| formula | space group | case | theory | remark | isotropic ⁷³Ge hyperfine coupling a [MHz] | axial ⁷³Ge hyperfine coupling b (A∥ = a + 2b) [MHz] |
|---|---|---|---|---|---|---|
| diamond-cubic Ge | Fd3̄m, No. 227 | carbon–hydrogen defect pair (C_Ge–Hᵢ), at the measured lattice, charge 0, spin 1/2, about C3v symmetry, nucleus: Ge with 1 H at 2.17 Å and 3 Ge at 2.41 to 2.42 Å, with the most spin | PBEsol on HSE06 geometries | the isotropic part lacks core polarization | -42.9 | -20.4 |
| rutile GeO2 | P42/mnm | Cd on Ge's site, charge -1, spin 1/2, about D2h symmetry, nucleus: Ge with 6 O at 1.85 to 1.91 Å, 3.45 Å from the atom with the most spin, mean of 4 alike | HSE06 | the isotropic part lacks core polarization | 3.99 | -0.13 |